Simulation summary

wurtzite aluminum nitride, Zn at the Al position next to Si at the Al position (ZnAl–SiAl), charge +1, spin 1/2, about C1 symmetry, nucleus: N with 3 Al at 1.85 to 1.89 Å and 1 Zn at 1.95 Å, 3.28 Å from the atom with the most spin
functional: r²SCAN on HSE06 geometries
quadrupole coupling eQVzz/h of ¹⁴N: 1.20 MHz
net spin on the atom (in its Voronoi cell): 0.078 electrons

wurtzite gallium nitride [P6_3mc, No. 186], Li at the Ga position next to Ca at the Ga position (LiGa–CaGa), charge -2, spin 1/2, about Cs symmetry, nucleus: N with 4 Ga at 1.93 to 1.97 Å, 2.91 Å from the atom with the most spin, mean of 2 alike
functional: r²SCAN on HSE06 geometries
quadrupole coupling eQVzz/h of ¹⁴N: 0.26 MHz
net spin on the atom (in its Voronoi cell): 0.034 electrons

cubic yttrium oxide [Ia-3, No. 206], N at the O position next to Ge at the Y position (NO–GeY), charge +1, spin 1/2, on the Y site with 6 O at a mean 2.28 Å, about C1 symmetry, nucleus: N with 1 Ge at 1.86 Å and 3 Y at 2.54 to 2.64 Å, part of the defect and with the most spin
functional: r²SCAN on HSE06 geometries
remark: the sign means little, as η is near 1
quadrupole coupling eQVzz/h of ¹⁴N: -4.80 MHz

β-silicon nitride, Ti at the Si position next to Mg at the Si position (TiSi–MgSi), charge -1, spin 1/2, about C1 symmetry, nucleus: N with 3 Si at 1.74 to 1.76 Å, 2.86 Å from the atom with the most spin
functional: r²SCAN on HSE06 geometries
quadrupole coupling eQVzz/h of ¹⁴N: -1.50 MHz
net spin on the atom (in its Voronoi cell): 0.086 electrons

bixbyite indium oxide [Ia-3, No. 206], N at the O position next to Ga at the In position (NO–GaIn), charge 0, spin 1/2, on the In site with 6 O at a mean 2.19 Å, about C1 symmetry, nucleus: N with 1 Ga at 2.00 Å and 3 In at 2.18 to 2.49 Å, part of the defect and with the most spin
functional: r²SCAN on HSE06 geometries
quadrupole coupling eQVzz/h of ¹⁴N: 4.75 MHz
net spin on the atom (in its Voronoi cell): 0.817 electrons

BN (boron nitride) [F-43m, No. 216], B vacancy defect next to O at the N position (VB–ON), charge +1, spin 3/2, about C3v symmetry, nucleus: N with 4 B at 1.56 to 1.57 Å, 2.41 Å from the atom with the most spin, mean of 6 alike
functional: r²SCAN on HSE06 geometries
remark: a state with opposed spins is lower; not HSE06's ground state
quadrupole coupling eQVzz/h of ¹⁴N: 0.39 MHz
net spin on the atom (in its Voronoi cell): 0.053 electrons

sinoite (disilicon dinitride oxide), Ni at the Si position (NiSi), charge -2, spin 1, about C1 symmetry, nucleus: N with 2 Si at 1.64 to 1.65 Å and 1 Ni at 1.93 Å, 1.93 Å from the atom with the most spin
functional: DFT-HSE06
remark: the sign means little, as η is near 1
quadrupole coupling eQVzz/h of ¹⁴N: 1.06 MHz
field-gradient asymmetry η: 0.99

monoclinic ZrO2 [P21/c], Al on Zr's site next to N on O's site, charge -1, spin 1/2, on the O site with 3 Zr at a mean 2.09 Å, about C1 symmetry, nucleus: N with 1 Al at 2.00 Å and 2 Zr at 2.20 to 2.22 Å, part of the defect and with the most spin
functional: r²SCAN on HSE06 geometries
remark: this charge is never the stable one
quadrupole coupling eQVzz/h of ¹⁴N: 6.05 MHz
net spin on the atom (in its Voronoi cell): 0.871 electrons

HfZrO4 (HZO) [Pc, No. 7], W at the Hf position next to N at the O position (WHf–NO), polar orthorhombic phase, Hf and Zr in alternate (001) planes, charge -1, spin 1, on the O site with 2 Hf and 2 Zr at a mean 2.19 Å, about C1 symmetry, nucleus: N with 1 W at 2.05 Å, 2 Zr at 2.09 to 2.18 Å and 1 Hf at 2.19 Å, part of the defect, 2.05 Å from the atom with the most spin
functional: r²SCAN on HSE06 geometries
quadrupole coupling eQVzz/h of ¹⁴N: 1.22 MHz
net spin on the atom (in its Voronoi cell): 0.072 electrons